Simulation summary

- La5Ag2Sb [I4/mcm], neutral N interstitial, 32-atom cell, from the pure elements: r2SCAN+SOC (remark: doubtful: it includes the strain energy of another functional's geometry) energy of formation -3.0 eV
- VRuCoGa(110) [F4̄3m, No. 216], 6.2 Å film: DFT (PBEsol) density of states within about 0.2 eV of the Fermi energy 0.767 states/eV per atom, maximum site-projected spin moment 0.000 μ_B
- LiOsF6 [R-3]: WC (remark: doubtful: it includes the strain energy of another functional's geometry) enthalpy of formation -2.1 eV/atom
- Ca₂Bi₂Se₅ [P3̄m1, No. 164]: vdW-DF-cx calculated maximum gap around the Fermi energy 0.892 eV, calculated energy gap between occupied and unoccupied states 0.892 eV
- Fe₂Al₃Si [Fd3̄m, No. 227], Cu-for-Al substitution, 1 in 12: DFT-LDA density of states within about 0.4 eV of the Fermi energy 0.584 states/eV per atom
- InAlBP3 [Pmn21], (100) surface, 11.1 Å film: HISS valence band maximum below the vacuum level 6.0 eV
- La₂TiIr₄Ge₃ [C222, No. 21], Co-for-Ir substitution (site 1 of 3), 1 in 12: TM density of states within about 0.4 eV of the Fermi energy 0.688 states/eV per atom
- AuSb [R-3m], (11-20) surface, 6.1 Å film: r2SCAN meta-GGA density of states within about 0.2 eV of the Fermi energy 0.568 states/eV per atom
- Pt₃Pd₅ [R3̄m, No. 166], neutral Pt vacancy, 32-atom cell, Pt-rich: SevenNet-0 (machine-learned potential) energy of formation 1.3 eV
- BaHCl₂ [P2/m, No. 10]: DFT (PBEsol) GH 12.64 GPa, Hill Young's modulus EH 33.73 GPa, largest normal-mode wavenumber at the simulation cell's Brillouin-zone center 4123 1/cm, VRH Poisson's ratio 0.334, longitudinal acoustic velocity (polycrystalline average) 3.732 km s⁻¹, polycrystalline transverse sound velocity 1.863 km s⁻¹
- Ag3NbS2Se2 [Cmm2], Sn substituting for Nb, 1 in 4: r2SCAN meta-GGA a 8.533 angstrom, unit-cell edge length b 8.922 angstrom, length of lattice vector c 6.173 angstrom, average distance from the dopant site to its 4 nearest neighbors 2.478 angstrom, change in cell volume per atom 2.846 %
- Rb2PdHg2Cl8 [C2/m], Se substituting for Cl (1-fold site), 1 in 16: RS-DDH calculated maximum gap around the Fermi energy 3.268 eV, calculated energy gap between occupied and unoccupied states 3.268 eV, total magnetization of the cell 1 μ_B, maximum site-projected spin moment 0.401 μ_B
- Sr2AgSn5 [I4mm], Ga substituting for Sn (8-fold site), 1 in 20: HSE06 hybrid DFT substitution energy E_sub 0.1 eV
- U₂Ir₂Sn [P4/mbm, No. 127], In-for-Sn substitution, 25% In: mBEEF (remark: doubtful) total magnetization of the cell 11.38 μ_B
- Ti₄CoIr₃ [Cmmm, No. 65]: r2SCAN meta-GGA cell volume per atom 15 Å³/atom
- HgZn₂S₃(110) [P2₁, No. 4], 7.6 Å film: HISS calculated VBM–CBM gap 3.3 eV